DFT results

Crystal, Space group, System, Method, Remark, Principal ²⁹Si hyperfine value (smallest in size) [MHz], Principal ²⁹Si hyperfine value (middle in size) [MHz], Principal ²⁹Si hyperfine value (largest in size) [MHz]
diamond cubic silicon, -, "Se–Ga defect pair (SeSi–GaSi), charge 0, spin 1/2, about C3v symmetry, nucleus: Si with 4 Si at 2.35 to 2.36 Å, 3.86 Å from the atom with the most spin, mean of 3 alike", HSE06, probably depends on the cell's size; the isotropic part lacks core polarization, -9.83, -10.0, -11.9
4H-SiC, P63mc, "Sc on Si's site next to interstitial O, 4H polytype, charge +1, spin 1, on the quasi-cubic site of Si, about C1 symmetry, nucleus: Si with 4 C at 1.85 to 1.88 Å, 3.76 Å from the atom with the most spin", HSE06, the ground state is unsure; the isotropic part lacks core polarization, 12.1, 13.4, 14.1